According to EAM (force field), ZrNiAuAl (No. 187) has a volume per atom of 17.8 Å³/atom.